Simulation summary

* HfMnCu3Zn (space group R3m): vdW-DF2 (remark: not the ground state; doubtful: the cell and its end members may not have kept one structure) energy of mixing from HfCu4Zn and HfMn4Zn in the F-43m structure 98.06 meV/atom